crystal; symmetry; method; remark; E_form [eV/atom]
Mg2ZnS3; P-3m1; WC; doubtful: it includes the strain energy of another functional's geometry; -1.19